VWO4 (Pbcn), (110) surface | r2SCAN | γ_surf 1.6 J/m2
orthorhombic AlSbO₄(010) slab (Cmmm, no. 65) | r2SCAN | γ_surf 0.8 J/m2
cubic Sc₆Pd₇Al₁₆(210) slab (Fm-3m, no. 225) | r2SCAN | γ_surf 1.6 J/m2
Al4ZrO8 (C2/m), (20-1) surface | r2SCAN | γ_surf 1.0 J/m2
tetragonal ZrTaN₂(210) slab (P4/mmm, no. 123) | LDA | γ_surf 2.1 J/m2
orthorhombic HfAsSe(010) slab (Immm, no. 71) | r2SCAN+rVV10 | γ_surf 0.9 J/m2
tetragonal DyCu₄Al₈(100) slab (I4/mmm, no. 139) | r2SCAN | γ_surf 1.1 J/m2
monoclinic Ba₈IrO₂(010) slab (C2/m, no. 12) | r2SCAN+rVV10 | γ_surf 0.3 J/m2
monoclinic BaMn₂Fe₄O₁₁(010) slab (Cc, no. 9) | r2SCAN+U | γ_surf 1.6 J/m2
monoclinic V₄Al₅(11-2) slab (C2/m, no. 12) | r2SCAN | γ_surf 1.9 J/m2
hexagonal Hf₃Cu₄Ge₂(10-10) slab (P-62m, no. 189) | r2SCAN | γ_surf 2.1 J/m2
SmCdGa (P-62m), (11-20) surface | r2SCAN | γ_surf 1.2 J/m2
cubic SrPd₃O₄(111) slab (Pm-3n, no. 223) | r2SCAN | γ_surf 1.5 J/m2
orthorhombic La₃AsN₂(101) slab (Pmmn, no. 59) | r2SCAN | γ_surf 0.8 J/m2
Mn4FeGe (Cmmm), (010) surface | r2SCAN | γ_surf 1.7 J/m2
hexagonal Ti₃Rh₂In₃(20-21) slab (P-62m, no. 189) | r2SCAN | γ_surf 1.6 J/m2
orthorhombic ThMoSn₂(101) slab (Pnma, no. 62) | r2SCAN+rVV10 | γ_surf 1.0 J/m2
tetragonal NbPd₆Al(113) slab (P4/mmm, no. 123) | r2SCAN | γ_surf 1.8 J/m2
tetragonal TiSnO₄(110) slab (P-42₁m, no. 113) | r2SCAN+U | γ_surf 0.9 J/m2
cubic Y₁₆Rh₁₅In(111) slab (Fm-3m, no. 225) | r2SCAN | γ_surf 1.4 J/m2
tetragonal Ta₂MoIr(111) slab (P4₂/mmc, no. 131) | r2SCAN | γ_surf 3.0 J/m2
orthorhombic KCuSc₂Se₄(011) slab (Cmcm, no. 63) | r2SCAN+rVV10 | γ_surf 0.6 J/m2
monoclinic Na₃GeTe₃(010) slab (P2₁/c, no. 14) | r2SCAN+rVV10 | γ_surf 0.3 J/m2
monoclinic Ag₈Cd₃HfGe₄Te₁₂Se₄(40-1) slab (Cm, no. 8) | r2SCAN+rVV10 | γ_surf 0.4 J/m2
orthorhombic MgCrO₄(112) slab (Cmcm, no. 63), treated as non-magnetic | r2SCAN | γ_surf 0.6 J/m2
tetragonal Ti₂AgBe₂(110) slab (P4/mbm, no. 127) | r2SCAN | γ_surf 2.4 J/m2
monoclinic Y₃GeN₂(11-1) slab (C2/m, no. 12) | r2SCAN | γ_surf 1.2 J/m2
tetragonal CuIn₂Se₄(121) slab (I-4, no. 82) | r2SCAN+rVV10 | γ_surf 0.5 J/m2
hexagonal NaSnN(0001) slab (P6₃mc, no. 186) | r2SCAN+rVV10 (remark: may be polar) | γ_surf 0.9 J/m2
xenotime ErPO₄(100) slab | r2SCAN | γ_surf 0.8 J/m2
tetragonal Ta₄GeB(100) slab (P4/mcc, no. 124) | r2SCAN | γ_surf 2.7 J/m2
Sr8Al12O24TeSe (P-43m), (111) surface | r2SCAN (remark: may be polar) | γ_surf 1.4 J/m2